Q: What does PBEsol on HSE06 geometries give for the model's 23 Si atoms bonded to four O in the amorphous SiO2 in a stack of SiO₂ film on the Si(110) substrate in model 2 (remark: atoms' shifts narrowly missed their lab check; one small model of the interface; the frozen core made Si's shifts 12% too large in test molecules; includes this model's interface dipole)?
A: The mean initial-state Si 2p BE shift vs. the mean line inside the Si is 1.39 eV, the minimum initial-state ΔBE(Si 2p) vs. mean line in the Si interior is 0.92 eV and the upper end of the range of initial-state Si 2p BE shifts from the mean line inside the Si is 1.69 eV.

Q: What does PBEsol on HSE06 geometries give for the model's 6 Si atoms bonded to three O and one C in the amorphous SiO2 in a stack of SiO₂/4H-SiC (polar faces, model 4) (remark: atoms' shifts narrowly missed their lab check; one small model of the interface; the frozen core made Si's shifts 12% too large in test molecules; includes this model's interface dipole)?
A: The mean initial-state Si 2p binding-energy shift (relative to the mean line inside the 4H-SiC) is 0.92 eV, the lowest initial-state Si 2p binding-energy shift (relative to the mean line inside the 4H-SiC) is 0.69 eV and the highest initial-state Si 2p binding-energy shift (relative to the mean line inside the 4H-SiC) is 1.15 eV.